[vdW-DF-cx] Hf2 S1 Se5 Ti1 (Cm, No. 8), phosphorus-on-selenium substitution (site 5 of 5), substitution level 1/15 (remark: doubtful: it includes the strain energy of another functional's geometry): substitutional energy = 1.63 eV
[DFT-LDA] Ba6 Ir1 Pt2 (R-3, No. 148), cobalt-on-iridium substitution, substitution level 1/4 (remark: doubtful: it includes the strain energy of another functional's geometry): substitutional energy = 1.67 eV
[SG4] ordered ZnS0.5Te0.5 (Cm, No. 8), bismuth-on-tellurium substitution (site 2 of 3), substitution level 1/9 (remark: doubtful: it includes the strain energy of another functional's geometry): substitutional energy = 1.71 eV
[r2SCAN meta-GGA] Cl6 In1 Na3 (R-3, No. 148), bromine-on-chlorine substitution, substitution level 1/18: substitutional energy = 0.39 eV
[HSE06 hybrid DFT] C1 N2 Nb2 Ta1 (P-6m2, No. 187), chlorine-on-nitrogen substitution (next to 3 Nb and 3 Ta), substitution level 1/16: substitutional energy = 5.68 eV
[r2SCAN meta-GGA] V5S4 (I4/m), Sb substituting for V (12-fold site), 1 in 15: substitutional energy = 4.86 eV
[GGA-PBEsol] triclinic CaSi2O5, gallium-on-silicon substitution (site 5 of 5), substitution level 1/8: substitutional energy = 5.00 eV
[r2SCAN+D3(BJ)-ATM] In3P2O8 (I-43d), Si substituting for P, 1 in 8 (remark: doubtful: the cell isn't fully relaxed): substitutional energy = 0.53 eV
[GGA-PBEsol] Bi2 Cs2 Hg1 Rb2 (R-3m, No. 166), tin-on-bismuth substitution, substitution level 1/8: substitutional energy = 1.03 eV
[r2SCAN+rVV10] Ta6Co7 (R-3m), Zn substituting for Co (6-fold site), 1 in 28: substitutional energy = -0.14 eV
[HSE06 hybrid DFT] beta-ytterbium borate, aluminum-on-boron substitution, substitution level 1/8 (remark: doubtful: it includes the strain energy of another functional's geometry): substitutional energy = 0.33 eV
[SevenNet-0 (machine-learned potential)] Mn1 Pd5 S1 (P4/mmm, No. 123), magnesium-on-manganese substitution, substitution level 1/4: substitutional energy = -1.35 eV
[HSE06 hybrid DFT] Ag1 La2 Pd4 Si3 (P-4m2, No. 115), antimony-on-silicon substitution (4-fold site), substitution level 1/12: substitutional energy = -0.92 eV
[r2SCAN meta-GGA] Ir1 Nb1 (Pmma, No. 51), zirconium-on-niobium substitution (site 1 of 2), substitution level 1/12: substitutional energy = -0.24 eV
[vdW-DF2] Al2 Ga1 In1 P4 (P2221, No. 17), silicon-on-phosphorus substitution (next to 4 Al), substitution level 1/16 (remark: doubtful: it includes the strain energy of another functional's geometry): substitutional energy = 2.40 eV
[LAK] Mg3BN3 (magnesium boron nitride) (P4/mmm, No. 123), lutetium-on-magnesium substitution (4-fold site), substitution level 1/12 (remark: doubtful: it includes the strain energy of another functional's geometry): substitutional energy = -0.43 eV
[MACE-MPA-0 (machine-learned potential)] 1T-HfTe2 (P-3m1), Pb substituting for Hf, 1 in 9 (remark: doubtful: it includes the strain energy of another functional's geometry): substitutional energy = 2.55 eV
[DFT-LDA] Al3 Co3 Ti2 (P4mm, No. 99), silicon-on-aluminum substitution (12-fold site), substitution level 1/12 (remark: doubtful: it includes the strain energy of another functional's geometry): substitutional energy = -0.30 eV
[HSE06 hybrid DFT] Mo2 O9 Zn3 (P21/m, No. 11), lead-on-molybdenum substitution (site 2 of 2), substitution level 1/4 (remark: doubtful: it includes the strain energy of another functional's geometry): substitutional energy = 10.10 eV
[GGA-PBEsol] Ag1 Pd2 Zn1 (Fm-3m, No. 225), iron-on-palladium substitution, substitution level 1/16: substitutional energy = 1.82 eV
[GGA-PBEsol] CrRu2Sn (R-3m), Al substituting for Sn, 1 in 8: substitutional energy = -0.93 eV
[MACE-MPA-0 (machine-learned potential)] MgCd2Te3 (Cc), Ga substituting for Cd (site 2 of 2), 1 in 12: substitutional energy = 0.79 eV
[DFT-LDA] ordered In0.5Al0.5N (R3m, No. 160), arsenic-on-nitrogen substitution (next to 1 Al and 3 In), substitution level 1/16 (remark: doubtful: it includes the strain energy of another functional's geometry): substitutional energy = 4.22 eV
[MS1] L12 NbRu3 (Pm-3m), Lu substituting for Nb, 1 in 8 (remark: doubtful: it includes the strain energy of another functional's geometry): substitutional energy = 1.19 eV